Simulation summary

Within r²SCAN+rVV10, ScSbSe3 [R3m] (T/K = 600) is found to have an a-axis lattice thermal conductivity of a single 100 nm grain of 1.6 W m⁻¹ K⁻¹, a b-axis lattice thermal conductivity of a single 100 nm grain of 1.6 W m⁻¹ K⁻¹ and a phonon thermal conductivity in the c direction inside one 100 nm grain of 0.41 W m⁻¹ K⁻¹.
Within r2SCAN, HfTeO5 [C2/c] (T/K = 300) is found to have an a-axis lattice thermal conductivity of a single 100 nm grain of 12 W m⁻¹ K⁻¹, a b-axis lattice thermal conductivity of a single 100 nm grain of 5.7 W m⁻¹ K⁻¹ and a phonon thermal conductivity in the c direction inside one 100 nm grain of 5.7 W m⁻¹ K⁻¹.
SnHg2SiP4 [I-4] (T/K = 300) was studied in r2SCAN, where its a-axis lattice thermal conductivity of a single 100 nm grain equals 1.1 W m⁻¹ K⁻¹, its b-axis lattice thermal conductivity of a single 100 nm grain equals 1.1 W m⁻¹ K⁻¹ and its phonon thermal conductivity in the c direction inside one 100 nm grain equals 0.89 W m⁻¹ K⁻¹.
MnBaSbF [P4/nmm] (T/K = 300) was studied in r²SCAN+rVV10, where its a-axis lattice thermal conductivity of a single 100 nm grain equals 4.2 W m⁻¹ K⁻¹, its b-axis lattice thermal conductivity of a single 100 nm grain equals 4.2 W m⁻¹ K⁻¹ and its phonon thermal conductivity in the c direction inside one 100 nm grain equals 3.1 W m⁻¹ K⁻¹.
Within r²SCAN+rVV10, HgZnTe2 [Pmn21] (at 300 K) is found to have an a-axis lattice thermal conductivity of a single 100 nm grain of 1.1 W m⁻¹ K⁻¹, a b-axis lattice thermal conductivity of a single 100 nm grain of 0.62 W m⁻¹ K⁻¹ and a phonon thermal conductivity in the c direction inside one 100 nm grain of 0.79 W m⁻¹ K⁻¹.
Cr3Se3S [Cm] (at 600 K) was studied in r2SCAN (remark: metallic, and in good metals electrons carry most of the heat; the lattice part leaves out scattering by electrons, so may be too high), where its a-axis lattice thermal conductivity of a single 100 nm grain equals 1.6 W m⁻¹ K⁻¹, its b-axis lattice thermal conductivity of a single 100 nm grain equals 2.9 W m⁻¹ K⁻¹ and its phonon thermal conductivity in the c direction inside one 100 nm grain equals 1.7 W m⁻¹ K⁻¹.
Within r²SCAN+rVV10, CaCs6S4 [P6_3mc] (T/K = 300) is found to have an a-axis lattice thermal conductivity of a single 100 nm grain of 0.38 W m⁻¹ K⁻¹, a b-axis lattice thermal conductivity of a single 100 nm grain of 0.38 W m⁻¹ K⁻¹ and a phonon thermal conductivity in the c direction inside one 100 nm grain of 0.36 W m⁻¹ K⁻¹.
Within r²SCAN+rVV10, AlSiTe3 [P-31m] (T/K = 600) is found to have an a-axis lattice thermal conductivity of a single 100 nm grain of 2.5 W m⁻¹ K⁻¹, a b-axis lattice thermal conductivity of a single 100 nm grain of 2.5 W m⁻¹ K⁻¹ and a phonon thermal conductivity in the c direction inside one 100 nm grain of 0.36 W m⁻¹ K⁻¹.
Bi2YO4Br [P4/mmm] (T/K = 600) was studied in r2SCAN, where its a-axis lattice thermal conductivity of a single 100 nm grain equals 4.0 W m⁻¹ K⁻¹, its b-axis lattice thermal conductivity of a single 100 nm grain equals 4.0 W m⁻¹ K⁻¹ and its phonon thermal conductivity in the c direction inside one 100 nm grain equals 0.63 W m⁻¹ K⁻¹.
Within r2SCAN, PbRbIO6 [P6_322] (T/K = 600) is found to have an a-axis lattice thermal conductivity of a single 100 nm grain of 1.4 W m⁻¹ K⁻¹, a b-axis lattice thermal conductivity of a single 100 nm grain of 1.4 W m⁻¹ K⁻¹ and a phonon thermal conductivity in the c direction inside one 100 nm grain of 0.44 W m⁻¹ K⁻¹.
RuAsP [Pmn2_1] (T/K = 300) was studied in r2SCAN, where its a-axis lattice thermal conductivity of a single 100 nm grain equals 20 W m⁻¹ K⁻¹, its b-axis lattice thermal conductivity of a single 100 nm grain equals 15 W m⁻¹ K⁻¹ and its phonon thermal conductivity in the c direction inside one 100 nm grain equals 17 W m⁻¹ K⁻¹.
Within r2SCAN, SrTm2O4 [Pnma] (at 300 K) is found to have an a-axis lattice thermal conductivity of a single 100 nm grain of 2.7 W m⁻¹ K⁻¹, a b-axis lattice thermal conductivity of a single 100 nm grain of 7.3 W m⁻¹ K⁻¹ and a phonon thermal conductivity in the c direction inside one 100 nm grain of 2.5 W m⁻¹ K⁻¹.
Within r2SCAN, SnRh2MgO6 [R3] (T/K = 300) is found to have an a-axis lattice thermal conductivity of a single 100 nm grain of 11 W m⁻¹ K⁻¹, a b-axis lattice thermal conductivity of a single 100 nm grain of 11 W m⁻¹ K⁻¹ and a phonon thermal conductivity in the c direction inside one 100 nm grain of 11 W m⁻¹ K⁻¹.
Within r2SCAN, IrGd6O12 [R-3] (T/K = 300) is found to have an a-axis lattice thermal conductivity of a single 100 nm grain of 2.8 W m⁻¹ K⁻¹, a b-axis lattice thermal conductivity of a single 100 nm grain of 2.8 W m⁻¹ K⁻¹ and a phonon thermal conductivity in the c direction inside one 100 nm grain of 3.4 W m⁻¹ K⁻¹.
Within r²SCAN+rVV10, ordered Ba0.5Sr0.5As [P-62m] (T/K = 300) is found to have an a-axis lattice thermal conductivity of a single 100 nm grain of 1.4 W m⁻¹ K⁻¹, a b-axis lattice thermal conductivity of a single 100 nm grain of 1.4 W m⁻¹ K⁻¹ and a phonon thermal conductivity in the c direction inside one 100 nm grain of 1.2 W m⁻¹ K⁻¹.
Within r2SCAN, α-Ge3N4 (T/K = 300) is found to have an a-axis lattice thermal conductivity of a single 100 nm grain of 10 W m⁻¹ K⁻¹, a b-axis lattice thermal conductivity of a single 100 nm grain of 10 W m⁻¹ K⁻¹ and a phonon thermal conductivity in the c direction inside one 100 nm grain of 22 W m⁻¹ K⁻¹.
PtSiSb [Pbca] (at 600 K) was studied in r2SCAN, where its a-axis lattice thermal conductivity of a single 100 nm grain equals 5.8 W m⁻¹ K⁻¹, its b-axis lattice thermal conductivity of a single 100 nm grain equals 4.2 W m⁻¹ K⁻¹ and its phonon thermal conductivity in the c direction inside one 100 nm grain equals 3.3 W m⁻¹ K⁻¹.
TaVO4 [I41md] (at 600 K) was studied in r²SCAN+U, where its a-axis lattice thermal conductivity of a single 100 nm grain equals 4.1 W m⁻¹ K⁻¹, its b-axis lattice thermal conductivity of a single 100 nm grain equals 4.1 W m⁻¹ K⁻¹ and its phonon thermal conductivity in the c direction inside one 100 nm grain equals 3.9 W m⁻¹ K⁻¹.
Within r2SCAN, IrMgSr3O6 [R-3c] (T/K = 600) is found to have an a-axis lattice thermal conductivity of a single 100 nm grain of 1.6 W m⁻¹ K⁻¹, a b-axis lattice thermal conductivity of a single 100 nm grain of 1.6 W m⁻¹ K⁻¹ and a phonon thermal conductivity in the c direction inside one 100 nm grain of 2.5 W m⁻¹ K⁻¹.
Within r2SCAN, BaGeTeO6 [P312] (at 600 K) is found to have an a-axis lattice thermal conductivity of a single 100 nm grain of 4.1 W m⁻¹ K⁻¹, a b-axis lattice thermal conductivity of a single 100 nm grain of 4.1 W m⁻¹ K⁻¹ and a phonon thermal conductivity in the c direction inside one 100 nm grain of 1.7 W m⁻¹ K⁻¹.
Zr2PrF11 [Ibam] (T/K = 300) was studied in r2SCAN, where its a-axis lattice thermal conductivity of a single 100 nm grain equals 1.4 W m⁻¹ K⁻¹, its b-axis lattice thermal conductivity of a single 100 nm grain equals 1.3 W m⁻¹ K⁻¹ and its phonon thermal conductivity in the c direction inside one 100 nm grain equals 0.77 W m⁻¹ K⁻¹.
Within r2SCAN, ReZnSr2O6 [I4/m] (T/K = 300) is found to have an a-axis lattice thermal conductivity of a single 100 nm grain of 1.8 W m⁻¹ K⁻¹, a b-axis lattice thermal conductivity of a single 100 nm grain of 1.8 W m⁻¹ K⁻¹ and a phonon thermal conductivity in the c direction inside one 100 nm grain of 2.0 W m⁻¹ K⁻¹.
SrCa2Se3 [P-3m1] (at 600 K) was studied in r²SCAN+rVV10, where its a-axis lattice thermal conductivity of a single 100 nm grain equals 3.5 W m⁻¹ K⁻¹, its b-axis lattice thermal conductivity of a single 100 nm grain equals 3.5 W m⁻¹ K⁻¹ and its phonon thermal conductivity in the c direction inside one 100 nm grain equals 3.2 W m⁻¹ K⁻¹.
Li4Sr3Si2N6 [C2/m] (at 600 K) was studied in r2SCAN, where its a-axis lattice thermal conductivity of a single 100 nm grain equals 1.7 W m⁻¹ K⁻¹, its b-axis lattice thermal conductivity of a single 100 nm grain equals 1.6 W m⁻¹ K⁻¹ and its phonon thermal conductivity in the c direction inside one 100 nm grain equals 1.9 W m⁻¹ K⁻¹.